| formula | case | functional | quadrupole coupling eQVzz/h of ¹¹⁵In [MHz] | field-gradient asymmetry η | net spin on the atom (in its Voronoi cell) [electrons] | net p spin on the atom (in its PAW sphere) [electrons] | net d spin on the atom (in its PAW sphere) [electrons] |
|---|---|---|---|---|---|---|---|
| cubic diindium trioxide | Fe substitutional on In, charge 0, spin 5/2, on the In site with 6 O at a mean 2.19 Å, about C2 symmetry, nucleus: In with 6 O at 2.13 to 2.24 Å, 3.82 Å from the atom with the most spin, mean of 2 alike | HSE06 | 145 | 0.74 | 0.002 | 0.001 | 0.001 |